KAsBrF3 (#2) was studied in r2SCAN, where its quadrupole coupling size (As) equals 173 MHz, its highest NQR line (As) equals 86.6 MHz, its field gradient Vzz (Br) equals -8.39 ×10²¹ V/m², its field gradient's asymmetry (Br) equals 0.36, its quadrupole coupling size (Br) equals 62.6 MHz and its highest NQR line (Br) equals 32.0 MHz.